When a nearest-neighbor S_O–S_O pair in monoclinic HfO₂ (space group P2₁/c, #14) (most stable geometry for each charge state) is calculated with DFT-HSE06 (remark: not checked against measurements), the thermodynamic transition level ε(+2/0) relative to the valence band maximum at a hydrostatic volumetric strain of -1.5% is 2.473 eV, the thermodynamic transition level ε(+2/0) relative to the valence band maximum at a hydrostatic volumetric strain of +1.5% is 2.497 eV, the CTL (+2/0) referenced to the valence band edge, -2% in-plane biaxial strain on (001) is 2.627 eV, the CTL (+2/0) referenced to the valence band edge, +2% in-plane biaxial strain on (001) is 2.398 eV, the (+2/0) charge transition level above the VBM at -1% strain under uniaxial stress along [100] is 2.490 eV and the (+2/0) charge transition level above the VBM at +1% strain under uniaxial stress along [100] is 2.464 eV. When the F dopant at the O site of amorphous Ga-Zn-O with cation ratio Ga:Zn = 1:5 (original O-site coordination: 1 Ga + 3 Zn at 1.84, 1.96, 2.06 and 2.15 Å, respectively) is calculated with DFT-r2SCAN (remark: a learned potential made the glass; not checked against measurements; one site in one model), the Fermi level, counted upwards from the conduction band minimum, at which the ion takes two electrons and parts into a neutral O vacancy and a distant ion (charge +1) is 0.24 eV. We ran r2SCAN+rVV10 on zinc blende AlN with Zn on 12.5% of the cation sites and Sn on 12.5% of the cation sites (stress-free, one quasi-random Al36Zn6Sn6N48 cell) and found that its Al effective coordination number is 4.0, its average bond length lav of Al is 1.895 Å, its Sn effective coordination number is 4.0, its average bond length lav of Sn is 2.047 Å, its Zn effective coordination number is 3.9 and its average bond length lav of Zn is 2.028 Å. We ran spin-polarized r2SCAN+rVV10 on geometries relaxed without spin on a shorted capacitor of polar (Pca21) Hf0.5Zr0.5O2 (001) between O-ended IrO2(100) electrodes (8 cation planes thick, ordered alloy, rutile IrO2 strained to fit the film, abrupt single-domain model, polarization counted from cubic fluorite, with 1 O added for each outermost cation at its top interface, at the bottom electrode) (remark: the same calculation in r2SCAN+rVV10 missed its lab check; carriers spilled into the film in r2SCAN+rVV10, so barriers and fields reflect a pinned band edge, not the interface; includes any change in the interface's bonding) and found that its electron barrier with polarization pointing away from the electrode minus that with it pointing toward the electrode is 1.89 eV. When Al on Zr's site next to Y on Zr's site in HfZrO4 (space group Pc) (polar orthorhombic phase, Hf and Zr in alternate (001) planes, charge -1, spin 1/2, about C1 symmetry) is calculated with r2SCAN on HSE06 geometries (remark: this charge is never the stable one), the total spin population on the Al atoms is -0.01 electrons, the total spin population on the Hf atoms is -0.01 electrons, the total spin population on the O atoms is 1.02 electrons, the total spin population on the Y atoms is 0.00 electrons and the total spin population on the Zr atoms is 0.00 electrons. We ran r2SCAN+rVV10//rev-vdW-DF2 on the reaction ZrCp2* → Zr(cyclo[CCHCHCHCH])(Cp)* + H* on Al-terminated D023-ZrAl3(110) (remark: this method puts whole depositions too far uphill; an adsorbate's ring lies on the surface, and has nearly left its metal) and found that its reaction energy for separately adsorbed reactants and products is -0.37 eV. We ran HSE06 + one-dimensional multiphonon theory on a nearest-neighbor Hᵢ–N_C pair in cubic diamond (C) (spin magnetic moments of 1 and 0 μB in charge states +1 and 0, respectively) (remark: such values missed their lab check badly, and real capture can be far faster) and found that its direct multiphonon-emission cross section for valence-band hole capture at 300 K, q = 0 is 6.1e-16 cm², its direct multiphonon-emission cross section for valence-band hole capture at 150 K, q = 0 is 8.6e-16 cm², its direct multiphonon-emission cross section for valence-band hole capture at 450 K, q = 0 is 5.1e-16 cm², its Cp (300 K, direct multiphonon capture, defect charge q = 0 before capture) is 9.1e-09 cm³/s and its Ea of the hole-capture cross-section σp(T) around 300 K (initial charge state q = 0) is -0.01 eV. We ran DFT-PBEsol on CaTiO₃ (perovskite, 8 f.u. cell, 1 Nd in place of Ca, 1 Al in place of Ti) (P1, one SQS, σij = 0, pseudocubic frame with a ≤ b ≤ c) (remark: not checked against measurements; the perovskite cell's tilts and polarity may come from its cation order; the cell is polar, so this may be a frozen ferroelectric's response; includes local shifts around the defects) and found that its polarization estimated from nominal ionic charges is 4.7 μC/cm². We ran B2GP-PLYP-D3(BJ)//ωB97X-D3(BJ) on the gas-phase ion-pair formation e⁻ + S(NHMe)(NEtMe) → S(NHMe)⁻ + NEtMe⁺ (rearranged) + e⁻ (remark: not checked against measurements) and found that its 0 K thermochemical limit for the reaction is 6.20 eV. We ran r2SCAN ΔSCF on r2SCAN+rVV10 geometries on a C atom (in C10H9Ni; bonded to H and 2 C, and to Mo of the surface; one of 3 alike) of reacted NiCp2 (split into C10H9Ni (on Mo) and H (on Mo)) on clean Mo(110) (at a coverage of 0.89/nm²) (remark: its lab check passed, but had no case like this; other products may be lower) and found that its C 1s core-level binding energy (CLBE, Fermi-level reference, aligned to one measured peak) is 283.84 eV. When a nearest-neighbor W_In–N_O pair in ZnGaInO₄ (space group P2/m, #10) (Ga and Zn ordered in rows, charge +1, spin 1/2, on the In site with 6 O at a mean 2.19 Å and the O site with 1 Ga and 3 In at a mean 2.15 Å, about Cs symmetry, nucleus: In with 6 O at 2.15 to 2.23 Å, 3.32 Å from the atom with the most spin, mean of 2 alike) is calculated with r2SCAN on HSE06 geometries (remark: sensitive to the k-mesh; the isotropic part lacks core polarization), the ¹¹⁵In isotropic hyperfine constant is 690 MHz and the axial hyperfine parameter b for indium-115 (with A∥ = a + 2b) is 6.25 MHz. We ran HSE06 on r2SCAN+rVV10 geometries on GaN in the zinc blende structure with magnesium occupying 18.8% of the cation sites and compensating vacancies at 6.25% of the nitrogen sites (unstressed, disorder represented by a single Ga₃₉Mg₉N₄₅ quasirandom cell) (remark: this method missed its lab check) and found that its calculated E_gap (counting any defect levels) is 1.62 eV. We ran binary-encounter-Bethe (BEB) theory on G0W0 levels//ωB97X-D3(BJ) on gaseous SeI3 (name: selenium triiodide) (remark: not checked against measurements) and found that its total ionization cross section at an incident electron energy of 10 eV is 0.549 Å², its total ionization cross section at an incident electron energy of 12 eV is 3.14 Å², its total ionization cross section at an incident electron energy of 15 eV is 7.44 Å², its total ionization cross section at an incident electron energy of 20 eV is 12.9 Å², its total ionization cross section at an incident electron energy of 30 eV is 18.9 Å² and its total ionization cross section at an incident electron energy of 50 eV is 21.8 Å². When the etch step (*Ge)2(*GeH)Ge(SH) + HBr(g) → (*Ge)2(*GeH)GeBr + H2S(g) (HBr replacing SH) on Ge(100)-(2×1) fully covered by SH–Ge–Ge–H dimers, all oriented the same way within the row (at the Ge whose 2.27 Å bond ruptures, initially bound to S at 2.27 Å and to Ge at 2.45, 2.46 and 2.51 Å, lateral cell area 1.28 nm²) is calculated with RPBE//r2SCAN+rVV10 (remark: not checked against measurements), the initial-state adsorption energy Ead (negative for binding) is -0.01 eV, the E_rxn (non-interacting products minus non-interacting reactants) is -0.36 eV, the ΔE (separated reactants → adsorbed products) is -0.28 eV and the energy required to desorb the volatile reaction product is -0.08 eV. When the aqueous cleavage of the Mo-O bond of MoO2(OH)-OMoO2OH (a cluster model of MoO3) by HF (6 further explicit waters, etchant at 1 mol/L, a path on which the metal first binds the new group) is calculated with ωB97M-V/C-PCM//B3LYP-D4 (remark: this method missed its lab check; the change with temperature is unreliable; the metal has fewer neighbors than in many solids, so may react far more easily than its film; the metal may hold too few waters; ωB97M-V's barriers on metals are below measured ones; forms with a further bridge, which can be much lower, were left out), the decadic logarithm of the Eyring–Polanyi rate per bond in s⁻¹ at 80 °C with etchant at 1 mol dm⁻³ is 3.4. We ran DFT (LDA) on perovskite CaTiO3 with 1 K for Ca and 1 Ta for Ti in 8 formula units (one quasi-random cell, stress-free, space group P1, pseudocubic axes a ≤ b ≤ c) (remark: not checked against measurements; the perovskite cell's tilts and polarity may come from its cation order; the cell is polar, so this may be a frozen ferroelectric's response; includes local shifts around the defects) and found that its polarization estimated from nominal ionic charges is 8.3 μC/cm².